DFT results

| Formula | System | Theory | Remark | Result |
|---|---|---|---|---|
| model 2 of the a-SiO₂/a-InGaZnO₄ interface with a nearby O vacancy and added N | 3.2 Å from interface 1 on the amorphous InGaZnO₄ side | HISS | one site in one model; not checked against measurements | binding energy of N relative to a free N atom (positive if bound), charge state +1 before and after binding 3.32 eV; binding energy of N relative to a free N atom (positive if bound), charge state 0 before and after binding 4.20 eV; dissociation energy for release of a free N atom, EF = E_CBM of a-InGaZnO₄ 6.16 eV |
| V_O–N complex near the a-HfO₂/a-InGa₃Zn₂O₈ interface | 1.0 Å from interface 1 on the amorphous HfO₂ side | hybrid DFT (HSE06) | one site in one model; not checked against measurements | binding energy of N relative to a free N atom (positive if bound), charge state 0 before and after binding 5.96 eV |
| an O vacancy with added N near the interface of amorphous Al2O3 on amorphous InGaZn4O7 | 2.2 Å into the amorphous InGaZn4O7 from interface 1 | DFT (r2SCAN) | one site in one model; a lower structure may be missing; includes a wider rearrangement of the stack; not checked against measurements | binding energy of N relative to a free N atom (positive if bound), charge state +2 before and after binding 3.06 eV; dissociation energy for release of a free N atom, EF = E_VBM of a-InGaZn₄O₇ 3.42 eV |
| V_O–N complex near the a-HfO₂/a-In₃GaZn₂O₈ interface | 0.5 Å from interface 1 on the amorphous In₃GaZn₂O₈ side | HISS | one site in one model; includes a wider rearrangement of the stack; not checked against measurements | dissociation energy for release of a free N atom, EF = E_CBM of a-In₃GaZn₂O₈ 4.32 eV |
| V_O–N complex near the a-Al₂O₃/a-InGaZnO₄ interface | 2.5 Å from interface 2 on the amorphous InGaZnO₄ side | hybrid DFT (HSE06) | one site in one model; a nearby site is lower; a lower state of another sort isn't counted; a lower structure may be missing; includes a wider rearrangement of the stack; not checked against measurements | binding energy of N relative to a free N atom (positive if bound), charge state +2 before and after binding 4.08 eV |
| V_O–N complex near the a-HfO₂/a-In₂O₃ interface | 5.4 Å from interface 1 on the amorphous HfO₂ side | hybrid DFT (HSE06) | one site in one model; not checked against measurements | binding energy of N relative to a free N atom (positive if bound), charge state 0 before and after binding 5.43 eV |
| V_O–N complex near the a-HfO₂/a-InGaZn₄O₇ interface | 2.7 Å from interface 1 on the amorphous InGaZn₄O₇ side | HISS | one site in one model; includes a wider rearrangement of the stack; a lower structure may be missing; not checked against measurements | binding energy of N relative to a free N atom (positive if bound), charge state +2 before and after binding 2.01 eV; dissociation energy for release of a free N atom, EF = E_VBM of a-InGaZn₄O₇ 3.96 eV; dissociation energy for release of a free N atom, EF at midgap of a-InGaZn₄O₇ 2.26 eV; dissociation energy for release of a free N atom, EF = E_CBM of a-InGaZn₄O₇ 4.95 eV |
| V_O–N complex near the a-Al₂O₃/a-InGa₃Zn₂O₈ interface | 1.2 Å from interface 1 on the amorphous Al₂O₃ side | hybrid DFT (HSE06) | one site in one model; a nearby site is lower; a lower state of another sort isn't counted; includes a wider rearrangement of the stack; a lower structure may be missing; not checked against measurements | binding energy of N relative to a free N atom (positive if bound), charge state +2 before and after binding 2.28 eV; dissociation energy for release of a free N atom, EF = E_VBM of a-InGa₃Zn₂O₈ 3.45 eV; dissociation energy for release of a free N atom, EF at midgap of a-InGa₃Zn₂O₈ 2.28 eV; dissociation energy for release of a free N atom, EF = E_CBM of a-InGa₃Zn₂O₈ 5.48 eV |